Calculated properties

BaMgSe2 [Pnma, No. 62] was studied in r²SCAN+rVV10, where its cell volume per atom equals 29.3 Å³ per atom.
Within r²SCAN, Ti3AlB3Sb [P-6m2] is found to have a cell volume per atom of 13.8 Å³ per atom.
Within HSEsol, CsAgSiTe3 [Cmcm, No. 63] is found to have a cell volume per atom of 37.9 Å³ per atom.
Lu2Mn2O7 [Fd-3m] was studied in r²SCAN, where its cell volume per atom equals 10.7 Å³ per atom.